Simulation summary

| compound | space group | case | functional | remark | result |
|---|---|---|---|---|---|
| monoclinic HfO2 | No. 14 | Na_Hf, global-minimum configuration found for each charge state | DD-r²SCAN | not checked against measurements | relaxation volume (charge -3, Fermi level at the valence band top) 10.4 Å³; relaxation volume (charge -3, Fermi level at the conduction band bottom) 6.6 Å³; slope of the formation energy with tensile biaxial strain in the (001) plane (charge -3, Fermi level at the valence band top) -231 meV/%; slope of the formation energy with tensile strain under uniaxial stress along [100] (charge -3, Fermi level at the valence band top) -177 meV/% |
| 4H-SiC | - | H_i–H_i, global-minimum configuration found for each charge state | DD-r²SCAN | the pair may not be bound; not checked against measurements | relaxation volume (charge +2, Fermi level at the valence band top) 6.2 Å³; relaxation volume (charge +2, Fermi level at the conduction band bottom) 7.1 Å³; slope of the formation energy with tensile biaxial strain in the (001) plane (charge +2, Fermi level at the valence band top) -238 meV/%; slope of the formation energy with tensile strain under uniaxial stress along [100] (charge +2, Fermi level at the valence band top, minimum over orientations) -100 meV/%; slope of the formation energy with tensile strain under uniaxial stress along [100] (charge +2, Fermi level at the valence band top, maximum over orientations) -92 meV/% |